Computed values

r2SCAN predicts that an In atom (bonded to 5 O and 1 H; to 5 O without the defect; 2.21 Å from the defect) at interstitial H (charge -1; as H on metal; nearest metals Zn at 1.7 Å, In at 2.2 Å, In at 2.2 Å, Ga at 2.9 Å and In at 3.3 Å) in a-InGaZnO4 at a low density of 4.75 g/cm³ (remark: such values missed their lab check, which had only other elements; a learned potential made the glass; usually not the lowest form at this charge; includes a lasting rearrangement of the glass) has a ¹¹⁵In quadrupolar coupling constant C_Q of -227 MHz and an EFG tensor asymmetry of 0.42.